When the (0001) surface of SrNi4O8 in R-3m is calculated with r2SCAN+U+rVV10, the valence band maximum below the vacuum level is 2.74 eV.
We ran r2SCAN on a dilute O solute in Sc2MgC in P3m1 and found that its heat of solution of oxygen on the carbon sublattice is -7.85 eV, its ΔH_sol(O on C site) at saturation is -1.01 eV and its misfit volume of substitutional oxygen on the carbon sublattice is -11.6 Å3.